Si3Ge (P-4m2) containing 1.5×10²¹ In atoms/cm³ in place of 12.5% of the Ge atoms, ordered alloy, neutral dopants in a periodic supercell, undoped r2SCAN lattice parameters, without SOC
functional: DFT-r2SCAN
remark: not checked against measurements
E_VBM − EF (pristine host, rigid bands, equal hole concentration): 0.430 eV
density of states at EF with the host bands unperturbed and EF shifted to give the same hole concentration: 5.9e+21 per eV per cm³

a-InGaZnO4 (low density, 5.53 g/cc), O atom (bonded to 4 In at 2.12 to 2.45 Å), melt-quench model no. 6, without defects
functional: DFT-r2SCAN
remark: such values missed their lab check; a learned potential made the glass
¹⁷O quadrupole coupling constant (C_Q): 3.38 MHz
electric field gradient asymmetry parameter: 0.66

hydrogen-passivated silicon (001) 2×1 surface at +3.0% strain parallel to the surface, reaction GeH4(g) + H* → GeH3* + H2(g) (exchange with a surface group; the two bonds swap partners) at a surface Si atom, A = 2.51 nm² per surface cell
functional: HSE06-D3(BJ)//r2SCAN+rVV10 with a ωB97M-V cluster correction
remark: not checked against measurements; a lower path may exist
Ea (relative to the adsorbed state): 2.86 eV
ETS − E(separated reactants): 2.57 eV
reverse activation energy from the adsorbed products: 2.83 eV
ΔE‡_overall, largest rise from any state to a subsequent one, desorption step included: 2.86 eV

elementary step RuHCl3* + H* → RuCl3* + H2* on Ru(0001)
functional: optB88-vdW//rev-vdW-DF2
remark: this method puts whole depositions too far uphill
ΔE of reaction with adsorbates at infinite separation: 0.87 eV

HfO2:Nb,N (antipolar Pbca, Nb = 6.25% of cations, N = 3.12% of anions), unstressed, disorder represented by a single Hf30Nb2O62N2 quasirandom cell
functional: DFT-PBEsol
remark: not checked against measurements
energy relative to the polar orthorhombic Pca2_1 phase: -14.5 meV per formula unit

Mo in place of one W atom 4.6 Å below the W(100) surface
functional: r2SCAN+rVV10 on rescaled rev-vdW-DF2 geometries
remark: the same calculation in rev-vdW-DF2 missed its lab check on pure metals
energy to replace one tungsten atom with molybdenum using the elemental solids as reservoirs: -0.04 eV

adsorbate-free Mo (110) facet, Ga atom (bonded to 3 C, and to 3 Mo of the surface) of intact adsorbed GaMe3, adsorbate coverage of 0.89 per nm²
functional: PBEsol ΔSCF on r2SCAN+rVV10 geometries
remark: not checked against measurements; at best metastable, as a reacted form is lower
core-level Ga 2p3/2 binding-energy shift (relative to Ga bonded to 3 C in gaseous GaMe3, after adding the adsorbate-free surface's work function): -2.23 eV

CH4(ads) on surface-fluorinated monoclinic-phase HfO2(-111) with 18.3 F per 100 Å², coverage 0.76 × 10¹⁴ cm⁻², molecular state
functional: r2SCAN+rVV10
remark: the surface is metastable, as it has a lower form
smallest interatomic distance between non-bonded adsorbate H and surface Hf atoms: 3.34 Å
maximum adsorption-induced C–H bond length change: 0.003 Å

α-quartz silica, silicon-site carbon neighboring oxygen-site fluorine, 0 charge state, S = 1/2, symmetry close to C1
functional: PBEsol on HSE06 geometries
total spin population on the C atoms: 0.63 electrons
total spin population on the F atoms: 0.00 electrons
total spin population on the O atoms: 0.34 electrons
total spin population on the Si atoms: 0.03 electrons

aqueous Si(OH)F2-OSiH3 + F⁻ reaction (Si–O cleavage, SiO2 cluster model), 2 additional explicit water molecules, 1 M etchant, associative mechanism
functional: LC-ωPBE-D3(BJ)/SMD//B3LYP-D4
remark: this method missed its lab check; in ωB97M-V/SMD it lies below a neighboring minimum, so is no barrier from that side
ΔG_TS2 relative to the free reactants (Si-O bond forming, T = 25 °C): 11.6 kJ mol⁻¹

undoped tetragonal ZrO2 (P42/nmc) with charge-uncompensated vacancies on 1.56% of O sites, Zr32O63 cell at its equilibrium lattice parameters
functional: DFT-HSE06
remark: not checked against measurements
pseudocubic short-axis length: 5.072 Å
median of the three pseudocubic lattice parameters: 5.072 Å
maximum pseudocubic lattice parameter: 5.195 Å

Cl at the Mo/TiN coincidence phase boundary, (110) plane of Mo against the N-terminated (111) plane of TiN, one solute per 0.98 nm² of interface, lattice-matched at 14:13 surface cells with a 0.8° twist, mismatch strain of 0.2% and -2.7% taken up by TiN
functional: RPBE
remark: not checked against measurements; an idealized interface, with no sites tried inside the TiN
minimum segregation energy over all sites, relative to a substitutional site in bulk Mo (negative if bound): -1.43 eV

4H-silicon carbide, oxygen in an interstitial position neighboring oxygen in an interstitial position, 4H polytype, charge 0, Cs symmetry, local vibrational mode: the highest of 4
functional: PBEsol at r2SCAN's lattice
harmonic vibrational wavenumber: 1145 cm-1

surface reaction CH2C(CH)CH2_ads → CH2CCH2_ads + CH_ads on tetragonal WSi2(112), Si termination
functional: harmonic transition-state theory on r2SCAN+rVV10//rev-vdW-DF2
remark: the same calculation in rev-vdW-DF2 missed its lab check on barriers; the barrier may be too low, as DFT didn't follow the whole path
log10 of the forward rate constant in s⁻¹ at 200 °C: -2.0
log10 of the forward rate constant in s⁻¹ at 300 °C: 0.6
log10 of the forward rate constant in s⁻¹ at 400 °C: 2.5

the reaction Ti(N(CH3)2)4* → Ti(N(CH3)2)3* + N(CH3)2* on Si-terminated C54-TiSi2(111) precovered with 8.8 Si per nm², 1.82 nm² cell
functional: RPBE//rev-vdW-DF2
remark: the barrier may be far too high, as the path may not begin at the reactant's lowest pose; the search may have missed a lower arrangement of the layer; DFT didn't follow the whole path; the reactant is unbound in this method, so this means little
intrinsic activation energy of the surface step, from the adsorbed reactant: 0.73 eV

B on N's site beside a vacancy of N in free-standing monolayer h-BN
functional: rev-vdW-DF2
charge state with the lowest formation energy at midgap EF: 0.00 e

an extra Mg atom in amorphous SiO2 of ordinary density, built by bond switching, charge 0, mean over cells' lowest sites
functional: r2SCAN+rVV10 on r2SCAN geometries
remark: not checked against measurements; the glass is a bond-switching model
solution energy relative to bulk Mg: 0.45 eV
solution energy (atomic Mg reference): -1.36 eV

reactant complex of the gas-phase protolysis Cu(iPr-amd) + HI → CuI + HiPr-amd, singlet; HiPr-amd: N,N'-diisopropylacetamidine, iPr-amd: N,N'-diisopropylacetamidinate
functional: ωB97M-V//ωB97X-D3(BJ)
remark: not checked against measurements
H − H(separated reactants) at 298 K: -86.0 kJ mol⁻¹

Gd(Zr) substitutional point defect at the 180° domain wall with (010) wall plane in FE orthorhombic Pca2_1 ZrO2, tetragonal order parameter of equal sign on both sides, polar layers in registry, charge q = -1, defect at (0, 0, 0) referred to the nonpolar parent cell, 54 Å² of wall per defect, wall moves by O shifting within its tetrahedral cation cage
functional: HSE06 on r2SCAN+rVV10 geometries
remark: not checked against measurements
domain-wall motion barrier without the defect, for the same wall area: 0.041 eV

β-Si3N4(0001) with NH2 and NH coverages of 6.0 and 6.0 nm⁻², band of the Si-N stretch of NH2 bonded to Si (mixed with the motion of the slab's own bonds; 2 modes per cell) at the reacting site before the step N-MoF5* + NH3 → N-MoF4(NH2)* + HF (earlier: MoF6 binds at N-H and loses F as HF; one surface proton had also moved), in-plane cell area of 1.5 nm²
functional: rev-vdW-DF2
mean length of the bonds involved in the stretch: 1.726 Å

Cu3Pt (Pm-3m), slip by 1/2[110] on (001), between atomic planes 1.84 Å apart
functional: RPBE on r2SCAN geometries
remark: not checked against measurements
unstable stacking fault energy γ_usf with relaxation only normal to the slip plane: 731 mJ/m²
generalized stacking fault energy (GSFE) at the end of the slip path, relaxed only normal to the fault plane: -16.0 mJ/m²

SnCl + H⁻ channel of DEA to gaseous SnHCl
functional: CCSD(T)//ωB97X-D3(BJ)
remark: not checked against measurements
thermochemical threshold at 0 K: 1.80 eV

reaction chd* → cyclo[CH2CHCHCHCHCH]* + H* on N/Ti-terminated TiN(100), chd: 1,3-cyclohexadiene
functional: rev-vdW-DF2
remark: this method missed its lab check
intrinsic activation energy of the surface step, from the adsorbed reactant: 1.03 eV
transition-state level on the energy profile, with the gas-phase reactant as zero: 0.24 eV

Si-centred dangling bond with O₂Si back-bonds near the interface of SiO2 on Si(001), model #2, 0.9 Å into the amorphous SiO2 from interface 1, total charge 0, reaction: Si-H + HF → Si-F + H2
functional: DFT-HSE06
remark: one path at one site in one model; the reactants have a lower arrangement; not checked against measurements
ETS − EIS: 1.30 eV
energy of the final state relative to the initial state: -1.36 eV